(111)-oriented iridium with a clean surface, etch step CCl4(g) → CCl (on 1 Ir) + Cl (on 1 Ir) + 2 Cl (each on 3 Ir) (CCl4 breaking its C-Cl bond), 1.02 nm² cell / r2SCAN+rVV10 (remark: a structure isn't fully relaxed) / q_Bader(Ir, reacting atom) at the TS 0.10 e / q_Bader(C, reacting atom) at the TS 0.35 e / q_Bader(Cl, reacting atom) at the TS -0.35 e